First-principles data

compound; system; theory; remark; quadrupole coupling C_Q of ⁷¹Ga [MHz]; field-gradient asymmetry η
low-density amorphous InGaZnO4 (5.24 g/cm³); Ga atom (bonded to 4 O at 1.80 to 1.93 Å), quenched sample no. 4, free of defects; r2SCAN; "such values missed their lab check; a learned potential made the glass"; 24.8; 0.25